{"compound": "Au₃Pd₄", "space_group": "Immm, No. 71", "system": "(001) face, 9.9 Å film", "method": "BEEF-vdW", "average DOS within approximately ±0.2 eV of the Fermi level [states/eV per atom]": 1.118}
{"compound": "MnPdS2", "space_group": "R-3m", "system": "(11-20) surface, 7.8 Å film", "method": "vdW-DF2", "average DOS within approximately ±0.2 eV of the Fermi level [states/eV per atom]": 0.580, "spin polarisation in the vicinity of the Fermi level [%]": -2.43, "largest atomic spin magnetic moment [μ_B]": 3.669}
{"compound": "MgPd3Cu2", "system": "(10-10) film, about 7 Å thick ({211} on the underlying cubic axes), with Au for the outermost Cu", "method": "DFT-LDA", "average DOS within approximately ±0.2 eV of the Fermi level [states/eV per atom]": 0.334}
{"compound": "Al₂Co₂Ti", "space_group": "R3m, No. 160", "system": "(112̄0) face, 5.5 Å film", "method": "GGA-PBEsol", "remark": "doubtful: the cells may differ in a second way, such as a distortion that only some of them made, so their differences needn't come from the stated change", "average DOS within approximately ±0.2 eV of the Fermi level [states/eV per atom]": 0.952, "spin polarisation in the vicinity of the Fermi level [%]": -12.04, "largest atomic spin magnetic moment [μ_B]": 0.925}
{"compound": "Mg2Sc3Cu", "space_group": "P4/mmm", "system": "(110) surface, 4.6 Å film", "method": "HSE", "average DOS within approximately ±0.2 eV of the Fermi level [states/eV per atom]": 0.579}
{"compound": "MoCu4", "space_group": "I4/mmm", "system": "(110) surface, 5.4 Å film", "method": "HSE", "average DOS within approximately ±0.2 eV of the Fermi level [states/eV per atom]": 0.495}
{"compound": "C₃Ti₂W₂", "space_group": "C2/m, No. 12", "method": "SCAN+rVV10", "average DOS within approximately ±0.2 eV of the Fermi level [states/eV per atom]": 0.327}
{"compound": "InMgNi", "space_group": "Pnma, No. 62", "system": "(010) face, 8.6 Å film", "method": "HSE", "average DOS within approximately ±0.2 eV of the Fermi level [states/eV per atom]": 0.401}
{"compound": "Ga₂Pt₂Zn", "space_group": "P4/mbm, No. 127", "system": "(100) face, 3.5 Å film", "method": "HISS", "average DOS within approximately ±0.2 eV of the Fermi level [states/eV per atom]": 0.446}
{"compound": "AgCaSr", "space_group": "C2/m, No. 12", "system": "(110) face, 16.1 Å film", "method": "r²SCAN", "average DOS within approximately ±0.2 eV of the Fermi level [states/eV per atom]": 0.709}
{"compound": "Sc3VRu4", "space_group": "P4/mmm", "system": "(110) surface, 6.6 Å film", "method": "HSE", "average DOS within approximately ±0.2 eV of the Fermi level [states/eV per atom]": 0.631}
{"compound": "Cr3GaC", "space_group": "Cmcm", "method": "GGA-PBEsol", "remark": "doubtful", "average DOS within approximately ±0.2 eV of the Fermi level [states/eV per atom]": 0.940}
{"compound": "CuGaU", "space_group": "P6₃/mmc, No. 194", "method": "r²SCAN", "average DOS within approximately ±0.2 eV of the Fermi level [states/eV per atom]": 0.893, "spin polarisation in the vicinity of the Fermi level [%]": 48.31, "largest atomic spin magnetic moment [μ_B]": 2.644}
{"compound": "Co₆Cu", "space_group": "C2/m, No. 12", "method": "r²SCAN", "average DOS within approximately ±0.2 eV of the Fermi level [states/eV per atom]": 0.670, "spin polarisation in the vicinity of the Fermi level [%]": -60.41, "polycrystalline shear modulus in the Voigt-Reuss-Hill approximation [GPa]": 94.05, "isotropic Young's modulus in the Voigt–Reuss–Hill (VRH) scheme [GPa]": 244.8, "largest atomic spin magnetic moment [μ_B]": 1.926, "isotropic Poisson ratio (VRH)": 0.301}
{"compound": "FePd3", "space_group": "I4/mmm", "system": "(100) surface, 7.7 Å film", "method": "BLYP", "average DOS within approximately ±0.2 eV of the Fermi level [states/eV per atom]": 0.808, "spin polarisation in the vicinity of the Fermi level [%]": -59.37, "largest atomic spin magnetic moment [μ_B]": 3.395}
{"compound": "Ge₃RuSr", "space_group": "I4mm, No. 107", "system": "(100) face, 6.6 Å film", "method": "HSE", "average DOS within approximately ±0.2 eV of the Fermi level [states/eV per atom]": 0.418}
{"compound": "Ag₂O₄P", "space_group": "Fddd, No. 70", "system": "(001) face, 8.9 Å film", "method": "GGA-PBEsol", "average DOS within approximately ±0.2 eV of the Fermi level [states/eV per atom]": 0.439}
{"compound": "BRh₃Sn", "space_group": "P4/mbm, No. 127", "system": "(101) face, 10.2 Å film", "method": "r²SCAN", "average DOS within approximately ±0.2 eV of the Fermi level [states/eV per atom]": 0.464}
{"compound": "La₅SiTe₄", "space_group": "I4/m, No. 87", "system": "(110) face, 14.2 Å film", "method": "GGA-PBEsol", "average DOS within approximately ±0.2 eV of the Fermi level [states/eV per atom]": 0.566}
{"compound": "AgRu", "space_group": "R3̄m, No. 166", "method": "GGA-PBEsol", "average DOS within approximately ±0.2 eV of the Fermi level [states/eV per atom]": 1.293, "⟨vF⟩ [10⁵ m/s]": 3.731}
{"compound": "Ti4CoGe3", "space_group": "I4/mcm", "system": "(101) surface, 4.4 Å film", "method": "HSE", "average DOS within approximately ±0.2 eV of the Fermi level [states/eV per atom]": 0.437}
{"compound": "MgPtPdGe", "space_group": "F-43m", "system": "(110) surface, 6.6 Å film", "method": "MS-B86bl", "remark": "doubtful", "average DOS within approximately ±0.2 eV of the Fermi level [states/eV per atom]": 0.519}
{"compound": "ZrTiNbN3", "space_group": "C2/c", "system": "(010) surface, 9.3 Å film", "method": "HSE12s", "average DOS within approximately ±0.2 eV of the Fermi level [states/eV per atom]": 0.350}
{"compound": "RhSc₄Zr", "space_group": "C2/m, No. 12", "system": "(110) face, 9.4 Å film", "method": "r²SCAN", "average DOS within approximately ±0.2 eV of the Fermi level [states/eV per atom]": 1.134}